Compound, Space group, System, Functional, Calculated band gap [eV]
orthorhombic La₃In₂, Immm, (010) plane strained biaxially by -2.4%, HSEsol+SOC, 0.00
rhombohedral Au₃VS₃Se, R3m, -, HSE06 hybrid DFT, 1.37